According to SCAN, ordered YSc2Al0.5Ga0.5N4 (#1) (remark: doubtful: it includes the strain energy of another functional's geometry) has an energy of mixing from YSc2AlN4 and YSc2GaN4 in the Cm structure of 0.915 meV/atom.